First-principles data

Calculations on tetragonal CsInTe₂ (I-4m2, #119) with r²SCAN+rVV10, averaged at 300 K yield a mean hole effective mass mh* of 1.02 m0.